With r2SCAN meta-GGA, we obtain for RuAl (CsCl structure) Σ3 (112)[11̄0] STGB containing Zn substituted for Ru (areal solute density 1.15 atoms/nm²) a nearest-neighbour Zn–Ru spacing (minimum) of 2.58 Å, a nearest-neighbour Zn–Al spacing (minimum) of 2.61 Å, a q_Bader(Zn solute) of -0.23 e and a normal expansion relative to the clean grain boundary of 0.00 Å.